r²SCAN gives B₂PAs (space group Pmc2₁) (+2.4% biaxial strain in (001), no Poisson relaxation) a computed electronic band gap of 0.9 eV.
HSE gives La₂O₂Se (space group P-3m1) (under an applied pressure of 1 GPa) a computed minimum vertical band gap of 3.672 eV.